At the r²SCAN with HSE06 band edges level, the Vac_S defect in rhombohedral Cu3VTe3S in R3m shows an ε(1+/0) − Ev of 0.48 eV and an Ec − ε(1+/0) of 0.56 eV.
At the DFT-HSE06 level, Ge on P's site in SrIn2P2 in P63/mmc shows an ε(0/1-) − Ev of 0.01 eV and an Ec − ε(0/1-) of 1.01 eV.